Computed values

| compound | space group | system | functional | average isomer shift relative to Ru metal [mm/s] |
|---|---|---|---|---|
| CuRuO(AsO4) | P-1 | 99Ru Mössbauer spectrum | r2SCAN meta-GGA | -0.57 |